Computed values

We ran HSE06 on the (11-20) surface of wurtzite MnTe [P63mc] (4.4 Å film) (remark: not the ground state) and found that its highest spin moment of any atom is 4.551 μB.

We ran r²SCAN+D3(BJ)-ATM on the (001) surface of Sr2CuP2O8 [C2/m] (18.8 Å film) (remark: not the ground state) and found that its highest spin moment of any atom is 0.702 μB.